{"formula": "C1 (CaF2-type) NiSi2 with Ru substituted on Si sites at the Σ11 (113)[1-10] symmetric tilt grain boundary", "case": "Si-site substitution in the boundary plane, coverage one solute per 0.72 nm²", "xc": "r2SCAN", "remark": "not checked against measurements", "segregation energy relative to a substitutional site in bulk NiSi2 (negative = favorable segregation) [eV]": -0.81}